DFT results

- Cd2ZrO4 [P4322]: PBEsol energy of formation -2.09 eV/atom
- NiAuSn8Sb10 [#65]: HSE06 energy of formation 0.09 eV/atom
- stannite Cu2HgSiTe4: PBEsol energy of formation -0.09 eV/atom
- Co5Ni3Ag2 [#156]: r2SCAN (remark: doubtful: it includes the strain energy of another functional's geometry) energy of formation 0.20 eV/atom
- ZrPtZnIn [#216]: r2SCAN energy of formation -0.63 eV/atom
- TaMoSe4 [#12]: r2SCAN+D3(BJ) energy of formation -0.83 eV/atom
- GaSn2As [#122]: r2SCAN+SOC energy of formation -0.07 eV/atom
- YAlGeO5 [#55]: HSE06 (remark: doubtful: it includes the strain energy of another functional's geometry) energy of formation -2.88 eV/atom
- YNi4GaAl2 [#166]: SevenNet-l3i5 (machine-learned potential) energy of formation -0.55 eV/atom
- MgNi3 [P-4m2]: PBEsol energy of formation -0.10 eV/atom
- VW3CN3 [P3m1]: PBEsol energy of formation -0.50 eV/atom
- PdAuIn2 [#225]: rev-vdW-DF2 (remark: doubtful: it includes the strain energy of another functional's geometry) energy of formation -0.25 eV/atom
- SrMgHfZrSb4 [P-1]: MS-PBEl (remark: doubtful: it includes the strain energy of another functional's geometry) energy of formation -0.55 eV/atom
- Fe4Co6AlGa [C2/m]: OFR2 (remark: doubtful: it includes the strain energy of another functional's geometry) energy of formation -0.23 eV/atom
- Sr5NbV3O15 [#156]: r2SCAN energy of formation -3.09 eV/atom
- B1 lead sulphide: LDA (remark: doubtful: it includes the strain energy of another functional's geometry) energy of formation -0.59 eV/atom; vs experiment: formation enthalpy -100 kJ/mol (298 K)